| Crystal | Space group | System | Theory | Remark | Result |
|---|---|---|---|---|---|
| Sr4CaO5 | I4/m | La on Ca's site | r2SCAN with HSE06 band edges | further charges may be stable | trap level E_t − E_v (0/+1) 4.87 eV; donor ionization energy (0/+1) 0.02 eV |
| Tm3B5O12 | Pmna | Cl_O center, 4h site at (0, 0.24, 0.93) | DD-RSH-CAM | 4f levels left out | trap level E_t − E_v (−1/+1) 7.21 eV; trap depth E_c − E_t (−1/+1) 1.73 eV |